According to CCSD(T)//ωB97X-D3(BJ), the gas-phase reaction e + SiCl3I → SiCl2I + Cl⁺ + 2e (remark: not checked against measurements) has a thermochemical threshold at 0 K of 17.44 eV. At the B2GP-PLYP-D3(BJ)//ωB97X-D3(BJ) level, the gas-phase dissociative electron attachment e⁻ + RhO(OH) → RhO⁻ + OH (remark: not checked against measurements) shows a thermochemical threshold at 0 K of 1.61 eV. At the PBE0-D3(BJ)//ωB97X-D3(BJ) level, the gas-phase dissociative ionization e⁻ + Ru(EtCp) → Ru⁺ + EtCp + 2 e⁻ (remark: not checked against measurements; an atom's spin-orbit lowering may be too small) shows a thermochemical threshold at 0 K of 10.35 eV. According to ωB97M-V//ωB97X-D3(BJ), the gas-phase dissociative electron attachment e⁻ + Co(SiH3)(CO) → Co(SiH3)⁻ + CO (remark: not checked against measurements; a ground state's spin is unsure) has a thermochemical threshold at 0 K of 0.39 eV. At the B2GP-PLYP-D3(BJ)//ωB97X-D3(BJ) level, the electron-induced dipolar dissociation of gaseous CF3CH=CHF into F⁻ and CHFCHCF2⁺ (parent molecule: (E)-1,3,3,3-tetrafluoropropene) (remark: not checked against measurements) shows a thermochemical threshold at 0 K of 9.06 eV. According to CCSD(T)//ωB97X-D3(BJ), the gas-phase dissociative electron attachment e⁻ + AcOEt → CH3CH2OCO + CH3⁻ (parent molecule: ethyl acetate) (remark: not checked against measurements) has a thermochemical threshold at 0 K of 3.93 eV. According to ωB97M-V//ωB97X-D3(BJ), the gas-phase ion-pair formation e⁻ + ZrCpBr → ZrBr⁺ + Cp⁻ + e⁻ (remark: not checked against measurements) has a thermochemical threshold at 0 K of 9.72 eV. According to ωB97M-V//ωB97X-D3(BJ), the gas-phase dissociative ionization e⁻ + EtCOMe → CH3C(O)CH2⁺ (rearranged) + CH3 + 2 e⁻ (parent molecule: 2-butanone) has a thermochemical threshold at 0 K of 10.31 eV. According to PBE0-D3(BJ)//ωB97X-D3(BJ), electron-impact ion-pair formation from gas-phase ZrOBr giving ZrO⁺ and Br⁻ (remark: not checked against measurements) has a thermochemical threshold at 0 K of 7.70 eV. At the CCSD(T)//ωB97X-D3(BJ) level, the gas-phase dissociative electron attachment e⁻ + CHCl=CHCl → CHClCH⁻ (as loosely held pieces) + Cl (parent molecule: (Z)-1,2-dichloroethylene) (remark: not checked against measurements) shows a thermochemical threshold at 0 K of 0.72 eV. According to r2SCAN-D4//ωB97X-D3(BJ), dissociative ionization of gas-phase HfCl(OH)3 by electron impact to give Hf(OH)3⁺ + Cl + 2e⁻ (remark: not checked against measurements) has a thermochemical threshold at 0 K of 11.82 eV. At the ωB97M-V//ωB97X-D3(BJ) level, loss of a neutral Te atom on electron ionization of gaseous Te(CF3) to leave CF3⁺ and 2 free electrons (remark: not checked against measurements) shows a thermochemical threshold at 0 K of 11.12 eV. According to r2SCAN-D4//ωB97X-D3(BJ), electron-impact ion-pair formation from gas-phase RhOCl giving RhCl⁺ and O⁻ (remark: not checked against measurements) has a thermochemical threshold at 0 K of 11.61 eV. According to r2SCAN-D4//ωB97X-D3(BJ), the gas-phase dissociative ionization e⁻ + In(acac)3 → In(acac)2 + acac⁺ (rearranged) + 2 e⁻ (acac: acetylacetonato) (remark: not checked against measurements) has a thermochemical threshold at 0 K of 12.19 eV. At the PBE0-D3(BJ)//ωB97X-D3(BJ) level, the gas-phase dissociative electron attachment e⁻ + SiCpMe2 → SiCpMe + CH3⁻ (remark: not checked against measurements) shows a thermochemical threshold at 0 K of 2.26 eV. At the r2SCAN-D4//ωB97X-D3(BJ) level, the gas-phase dissociative ionization e⁻ + Ir(EtCp)(C2H4) → Ir(C2H4) + EtCp⁺ + 2 e⁻ (remark: not checked against measurements; a ground state's spin is unsure) shows a thermochemical threshold at 0 K of 11.66 eV.